We ran r²SCAN ΔSCF on r²SCAN+rVV10 geometries on an O atom (bonded to C, and to Zn of the surface) of intact adsorbed acetic acid on ZnO(0001) (wurtzite, hydroxylated, 5.6 bridging OH/nm²) (θ = 0.92 nm⁻²) (remark: the slab has an unscreened polarization field; the slab's own field lowers the top's lines by roughly 0.2 eV against the substrate's; at best metastable, as a reacted form is lower; a bond of the surface opens) and found that its O 1s binding energy (referenced to the vacuum level of the adsorbate-free surface, calibrated to one measured line) is 533.79 eV, its O 1s binding energy shift relative to the substrate peak is 0.52 eV and its O 1s core-level shift excluding final-state screening, relative to the same line of the substrate is -0.65 eV.

We ran r²SCAN ΔSCF on r²SCAN+rVV10 geometries on an O atom (bonded to H, and to Ti of the surface) of intact adsorbed OH on bare TiN(100) surface (θ = 0.86 nm⁻²) (remark: its lab check passed, but had no case like this) and found that its O 1s core-level binding energy relative to E$_F$ (calibrated against one experimental peak) is 531.18 eV.

When an O atom (bonded to H and C; donating an H bond to O) of intact adsorbed EtCOOH on dehydrated amorphous SiO$_2$ with strained, exposed Si sites and 1.4 free OH/nm² (θ = 0.69 nm⁻²) is calculated with HSE06 ΔSCF on r²SCAN+rVV10 geometries (remark: its lab check passed, but had no case like this; one small patch, and a learned potential made the glass; the surface is metastable, as it has a lower form; at best metastable, as a reacted form is lower), the O 1s binding energy (referenced to the vacuum level of the adsorbate-free surface, calibrated to one measured line) is 539.89 eV and the O 1s binding energy shift relative to the substrate peak is 1.73 eV.

When the mean line of the regular O atoms inside the amorphous SiO2 in a stack of GaN/SiO$_2$ heterostructure formed on the polar surfaces of GaN is calculated with HSE06 ΔSCF (remark: one small model of the interface), the O 1s binding energy relative to the GaN VBM, calibrated to one measured peak is 529.62 eV.

When a surface O atom (bonded to H and 3 Hf; 2.5 Å below the adsorbate-free surface's top heavy atom) beside reacted MeSO3H (split into CH3O3S (on Hf) and H (on O)) on amorphous HfO$_2$ with 6.7 OH groups/nm² (θ = 0.84 nm⁻²) is calculated with PBEsol ΔSCF on r²SCAN+rVV10 geometries (remark: its lab check passed, but had no case like this; one small patch, and a learned potential made the glass; other products may be lower), the O 1s binding energy (referenced to the vacuum level of the adsorbate-free surface, calibrated to one measured line) is 536.84 eV and the O 1s binding energy shift relative to the substrate peak is 2.33 eV.

When a surface O atom (bonded to 3 Mo, and to Si of the adsorbate; 0.3 Å above the adsorbate-free surface's top heavy atom) beside reacted SiF4 (split into F3Si (on O) and F (on Mo)) on Mo(110), with half a layer of O in threefold hollows (2×1) (coverage 0.89 per nm²) is calculated with PBEsol ΔSCF on r²SCAN+rVV10 geometries (remark: its lab check passed, but had no case like this; other products may be lower), the O 1s core-level binding energy relative to E$_F$ (calibrated against one experimental peak) is 532.19 eV.

When a surface O atom (bonded to H and 2 Al; donating an H bond to O; 2.5 Å below the adsorbate-free surface's top heavy atom) beside intact adsorbed BH3 on amorphous Al2O3 with 7.2 OH per nm² (coverage 0.90 per nm²) is calculated with PBEsol ΔSCF on r²SCAN+rVV10 geometries (remark: its lab check passed, but had no case like this; one small patch, and a learned potential made the glass; the surface is metastable, as it has a lower form; a bond of the surface opens), the O 1s binding energy (referenced to the vacuum level of the adsorbate-free surface, calibrated to one measured line) is 537.97 eV and the O 1s binding energy shift relative to the substrate peak is 1.93 eV.

When an O atom (in ClMoO2; bonded to Mo) of the adsorbed product of the step MoO2Cl2 → MoO2Cl* + Cl* on TiO$_2$(110) (rutile, clean surface) (θ = 0.87 nm⁻²) is calculated with PBEsol ΔSCF on r²SCAN+rVV10 geometries (remark: its lab check passed, but had no case like this; the product may have lower forms), the O 1s binding energy (referenced to the vacuum level of the adsorbate-free surface, calibrated to one measured line) is 536.69 eV and the O 1s binding energy shift relative to the substrate peak is 0.58 eV.